Calculated properties

DFT (r2SCAN) predicts that wurtzite-stannite MgCu2SiSe4 (+2.4% uniaxial deformation along [010]) has a longest Mg bond length in the first coordination shell of 2.606 angstrom and a ⟨ε⊥⟩ of -0.731 %.